rev-vdW-DF2 gives TaSnPt<sub>2</sub>Se<sub>8</sub> in Pm, no. 6 an average DOS within approximately ±0.4 eV of the Fermi level of 0.276 states/eV per atom.
r2SCAN-L predicts that Mg<sub>8</sub>LaAg<sub>4</sub> in I4/mmm, no. 139 has an average DOS within approximately ±0.4 eV of the Fermi level of 0.530 states/eV per atom.
GGA-PBEsol predicts that the neutral Pd vacancy (4-fold site) in Sr<sub>2</sub>PtPd<sub>3</sub>Ga<sub>4</sub> in P-4m2, no. 115 (simulation box of 30 atoms) has an average DOS within approximately ±0.4 eV of the Fermi level of 0.493 states/eV per atom.
GGA-PBEsol gives a neutral Li-on-Tc antisite in LiTcF<sub>6</sub> in Fm-3m, no. 225 (simulation box of 32 atoms) (remark: doubtful: the average over energy may be far from the value at the Fermi level itself, and can even change the other way) an average DOS within approximately ±0.4 eV of the Fermi level of 1.205 states/eV per atom.
HSE predicts that Mo substituting for Co in CoNiSi in Pnma, no. 62 (dopant: Mo, 12.5%) has an average DOS within approximately ±0.4 eV of the Fermi level of 0.476 states/eV per atom.
GGA-PBEsol gives Bi substituting for Ti in anti-CdI2-type Ti<sub>2</sub>O in P-3m1, no. 164 (sublattice concentration 1/18) an average DOS within approximately ±0.4 eV of the Fermi level of 0.514 states/eV per atom.
r²SCAN gives Pd<sub>6</sub>AgAlGa in Fmm2, no. 42 an average DOS within approximately ±0.4 eV of the Fermi level of 0.338 states/eV per atom, a polycrystalline shear modulus in the Voigt-Reuss-Hill approximation of 45.56 GPa, an E<sub>VRH</sub> of 125.0 GPa, an energy relative to the composition-weighted average of Pd<sub>6</sub>AgAl<sub>2</sub> and Pd<sub>6</sub>AgGa<sub>2</sub> in their Fmmm forms of 0.613 meV per atom, a Poisson's ratio (Hill) of 0.371 and a longitudinal wave speed c<sub>L</sub> in a polycrystal of 4.615 km/s.
r²SCAN gives P substituting for N (site 4 of 5) in Hf8CN5 in P1 (1 in 10) an average DOS within approximately ±0.4 eV of the Fermi level of 0.453 states/eV per atom.
r²SCAN gives MgPt2Al in P4/mmm an average DOS within approximately ±0.4 eV of the Fermi level of 0.269 states/eV per atom.
HISS predicts that In substituting for Mg (13-fold site) in Mg<sub>4</sub>Pd<sub>5</sub>Bi<sub>4</sub> in R3m, no. 160 (dopant: In, 25%) has an average DOS within approximately ±0.4 eV of the Fermi level of 0.266 states/eV per atom.
r2SCAN+SOC predicts that neutral N in an interstitial position in CsCl-type CaPd (simulation box of 32 atoms) has an average DOS within approximately ±0.4 eV of the Fermi level of 0.338 states/eV per atom.
SOGGA11 predicts that Tl substituting for In in Mg<sub>4</sub>Pd<sub>3</sub>In in P4/mmm, no. 123 (dopant: Tl, 12.5%) has an average DOS within approximately ±0.4 eV of the Fermi level of 0.336 states/eV per atom.